Simulation summary

CeMg2TiN4 [Pmn21]
functional: r²SCAN
n(N 2p) per atom summed over filled states: 4.3
occupied N 2p band centre relative to the VBM: -1.94 eV

BaCuZnF7 [P21/c, #14]
functional: r²SCAN
Vzz(Ba): 5.34 ×10²¹ V/m²
EFG asymmetry (Ba): 0.82
Ba NQCC (absolute value): 30.5 MHz
highest ν_NQR(Ba): 16.9 MHz
Vzz(Cu): -1.64 ×10²¹ V/m²
EFG asymmetry (Cu): 0.23

Zr2TiC2 [C2/m, #12]
functional: r²SCAN
imaginary part of the interband dielectric function at 0.5 eV: 34
imaginary part of the interband dielectric function at 0.75 eV: 33
imaginary part of the interband dielectric function at 1 eV: 29
imaginary part of the interband dielectric function at 1.25 eV: 21
imaginary part of the interband dielectric function at 1.5 eV: 17
imaginary part of the interband dielectric function at 2 eV: 11

TaNb5Mo6 [Immm, #71]
functional: r²SCAN
tantalum 5d density of states at the Fermi energy per eV per tantalum atom: 0.36
niobium 4d density of states at the Fermi energy per eV per niobium atom: 0.37
molybdenum 4d density of states at the Fermi energy per eV per molybdenum atom: 0.54

Ba3SrMo4O16 [P1, #1]
functional: r2SCAN + SOC
spin splitting of the valence band: 0.00 meV
energy separation of the spin-split conduction bands: 0.00 meV

Sr2MgAg [P4/mmm, #123]
functional: r²SCAN
Vzz(Sr): 0.08 ×10²¹ V/m²
EFG asymmetry (Sr): 0.00
Sr NQCC (absolute value): 0.592 MHz
highest ν_NQR(Sr): 0.099 MHz
Vzz(Mg): 0.12 ×10²¹ V/m²
EFG asymmetry (Mg): 0.00

C15H13Cl2NO2 [P-1, #2]
functional: r2SCAN+rVV10
CBM effective mass: 2.90 m0

CuTaNbTe4 [Pm, #6]
functional: r²SCAN
copper 3d density of states at the Fermi energy per eV per copper atom: 0.15
tantalum 5d density of states at the Fermi energy per eV per tantalum atom: 0.74
niobium 4d density of states at the Fermi energy per eV per niobium atom: 1.01
tellurium 5s density of states at the Fermi energy per eV per tellurium atom: 0.011
tellurium 5p density of states at the Fermi energy per eV per tellurium atom: 0.24

La2Pd6Al [P-3m1, #164]
functional: r²SCAN
remark: metallic, and in good metals electrons carry most of the heat
bulk-to-shear modulus ratio: 2.95
longitudinal sound velocity vL: 4.28 km s⁻¹
speed of sound (transverse waves): 2.07 km s⁻¹
average elastic wave velocity vm: 2.32 km s⁻¹
θD: 259 K
glass limit of κ_lat: 0.66 W m⁻¹ K⁻¹

Cs3Gd2Cl9 [P-3m1, #164]
functional: HSE06
computed lowest direct bandgap: 5.92 eV

TiIr3Ga2 [P4/mmm, #123]
functional: r²SCAN
n(Ti 3d) per atom summed over filled states: 2.7
band center ε_3d − EF of occupied Ti states: -2.79 eV
n(Ir 5d) per atom summed over filled states: 8.1
band center ε_5d − EF of occupied Ir states: -3.34 eV
n(Ga 4s) per atom summed over filled states: 1.0
band center ε_4s − EF of occupied Ga states: -8.45 eV

La2MgRh4Sb3 [P-4m2, #115]
functional: r²SCAN
second-order elastic constant C11: 171 GPa
second-order elastic constant C12: 67.8 GPa
second-order elastic constant C13: 111 GPa
second-order elastic constant C33: 154 GPa
second-order elastic constant C44: 40.8 GPa
second-order elastic constant C66: 25.4 GPa

BaNiBiAs [P4/nmm]
functional: r2SCAN+rVV10
n(Bi 6p) per atom summed over filled states: 3.6
band center ε_6p − EF of occupied Bi states: -2.29 eV
n(As 4s) per atom summed over filled states: 1.7
band center ε_4s − EF of occupied As states: -11.25 eV
n(As 4p) per atom summed over filled states: 4.2
band center ε_4p − EF of occupied As states: -3.40 eV

Ti6CoN [P-1]
functional: r²SCAN
maximum spin moment within an atomic sphere: 1.21 μB

Ti6CoSe2 [P-62m, #189]
functional: r²SCAN
worst-axis resistivity scaling figure of merit ρ0 × λ: 58.9 ×10⁻¹⁶ Ω m²

CsNa(BF4)2 [R-3]
functional: r²SCAN
E_form: -3.21 eV atom⁻¹